crystal & space group & functional & bulk modulus K [GPa] \\
\hline
intermetallic GdPdZn & #189 & r2SCAN & 93 \\
thallium yttrium telluride (TlYTe$_4$) & #125 & r2SCAN+rVV10 & 37 \\